Formula; Case; Theory; Remark; ΔEv (Ev minus that of the wurtzite film, anion-referenced) [eV]; Conduction band offset (this phase's CBM minus the wurtzite film's, aligned on the anions) [eV]
AlN, layered hexagonal, buckling suppressed by constraint, cation-site dopants Ca (16.7%) and Ti (16.7%); clamped to the wurtzite phase's (0001) plane at -2% biaxial strain, one quasi-random Al32Ca8Ti8N48 cell; HSE06 on r2SCAN+rVV10 geometries; not checked against measurements; 0.47; -0.28